DFT results

nickel monosilicide (Pnma), Ag diffusing interstitially, axes b < a < c by PBEsol on r2SCAN geometries (remark: not checked against measurements) => E_m along [010] 2.26 eV, E_m in the (100) plane 2.50 eV, 3D migration barrier 2.50 eV, transition-state solution energy of Ag, highest saddle, vs. elemental bulk Ag 4.94 eV
diffusion of the Rh self-interstitial along the Σ3 (111)[1-10] symmetric tilt grain boundary in CsCl-type RhAl by r2SCAN meta-GGA (remark: not checked against measurements; the defect's lowest form includes an antisite, and might come apart) => activation energy for migration along [1-10] 1.06 eV, activation energy for migration along [11-2] 1.06 eV, excess migration barrier over bulk for the easiest direction 0.51 eV, migration barrier in the easiest direction minus the bulk's, plus the segregation energy -5.08 eV
tantalum disilicide (P6222), vacancy-assisted Ru migration, on Ta's site, paired with a vacancy of Ta by RPBE on r2SCAN geometries (remark: not checked against measurements; an upper bound; activation energies built on it missed their lab check) => E_m along [001] 5.54 eV, upper bound on the migration barrier for three-dimensional diffusion 5.71 eV, maximum saddle-point energy of the dopant-moving jumps, with the lowest dopant–vacancy pair as zero 3.94 eV
aluminium nitride, Li diffusing interstitially, path: the lowest for long-range travel along one line, charge +1 by GGA-PBEsol (remark: not checked against measurements) => diffusion barrier 1.37 eV, migration volume (positive if pressure raises the barrier) 1.7 Å³, ∂E_m/∂ε_biax in the (001) plane, tensile strain positive -95 meV/%, strain sensitivity of the diffusion (migration) barrier, ∂E_m/∂ε, uniaxial stress along [100], tension positive -33 meV/%
HfZrO4 (Pc), F migration by the interstitial mechanism, an ordered alloy, path: the lowest for long-range travel along one line, charge -1 by r2SCAN meta-GGA (remark: not checked against measurements) => diffusion barrier 0.85 eV
zirconium trialuminide (I4/mmm), V(Al), D023 structure by RPBE (remark: the same calculation in r2SCAN missed its lab check on diffusion in compounds) => basal-plane migration energy 0.94 eV, Q⊥c (formation plus migration), stoichiometric crystal at 300 °C 2.32 eV, migration energy in the basal plane, referenced to the lowest-energy metastable state on the migration path 0.80 eV, migration barrier along c 1.08 eV, c-axis diffusion activation energy Q, E_f + E_m, stoichiometric composition at 300 °C 2.47 eV
diffusion of the pair of substitutional Ge and a vacancy on Si sites along the Σ5 (210)[001] symmetric tilt grain boundary in diamond-cubic Si, charge 0 by DD-PBE0 (remark: not checked against measurements) => activation energy for migration along [001] 2.14 eV, activation energy for migration along [1-20] 2.18 eV, excess migration barrier over bulk for the easiest direction 1.57 eV, migration barrier in the easiest direction minus the bulk's, plus the segregation energy -0.26 eV
α-titanium (P63/mmc), vacancy-mediated Zr diffusion on the Ti sublattice, path: the lowest for long-range travel by RPBE => diffusion barrier 0.64 eV
bcc elemental tantalum, vacancy-mediated Sn diffusion on the Ta sublattice, path: the lowest for long-range travel by GGA-PBEsol => diffusion barrier 0.98 eV
titanium diboride (P6/mmm), vacancy-assisted Cu migration, on Ti's site, paired with a vacancy of Ti by r2SCAN meta-GGA (remark: not checked against measurements; an upper bound; activation energies built on it missed their lab check) => E_m in the (001) plane 4.70 eV, upper bound on the migration barrier for three-dimensional diffusion 8.70 eV, maximum saddle-point energy of the dopant-moving jumps, with the lowest dopant–vacancy pair as zero 0.57 eV
Cu2Al3 (P-3m1), copper–aluminum divacancy by r2SCAN meta-GGA (remark: this method missed its lab check on diffusion in compounds; its lowest form is 2 × Cu vacancy plus Cu on Al's site; a lower path may exist) => basal-plane migration energy 0.92 eV, Q⊥c (formation plus migration), stoichiometric crystal at 300 °C 1.50 eV, saddle-point energy relative to the unreconstructed defect, in the basal plane 0.73 eV, migration barrier along c 0.95 eV, c-axis diffusion activation energy Q, E_f + E_m, stoichiometric composition at 300 °C 1.53 eV, E_TS for migration along [001], with the unreconstructed defect as the energy zero 0.76 eV
Lu monovacancy on the mixed Al–Lu termination of L1_2-type Al3Lu(100), ideal cut, lowest-energy termination by r2SCAN meta-GGA (remark: this method missed its lab check on pure metals' adatoms; uses lower magnetic states in which it wasn't relaxed) => E_m 2.57 eV, total activation energy of diffusion (E_form + E_mig), stoichiometric crystal at 300 °C 3.16 eV